Calculated properties

IrO2 (P42/mnm) (rutile type, shear system (010)[001], other stress components held at zero) was studied in DFT (r2SCAN) (remark: run without spin, though a magnetic state lies lower at the highest stress), where its interatomic distance of the most elongated Ir-O neighbor pair at 38.5% applied shear strain equals 2.159 Å and its interatomic distance of the most elongated Ir-O neighbor pair at 42% applied shear strain equals 2.186 Å.